Computed values

| Formula | System | Theory | Remark | h_Mg above the clean-surface top atomic plane [Å] | off-site relaxation distance of magnesium [Å] | Shortest d(Mg–Si) [Å] | Shortest d(Mg–Ti) [Å] | Bader net atomic charge Q(Mg) [e] | Δr$_{max}$ (host atoms) [Å] |
|---|---|---|---|---|---|---|---|---|---|
| Mg_Ti defect 0.2 Å beneath the Si/Ti-terminated (0001) surface of Ti$_5$Si$_3$ | - | rev-vdW-DF2 | - | 0.04 | 0.24 | 2.64 | 3.06 | 1.35 | 0.16 |
| Si-terminated (021) surface of C49-TiSi$_2$ containing one Mg-on-Ti point defect at a depth of 4.2 Å | axes a < c < b | rev-vdW-DF2 | the real surface would probably be partly covered by its own adatoms | -4.10 | 0.10 | 2.62 | 3.18 | 1.55 | 0.09 |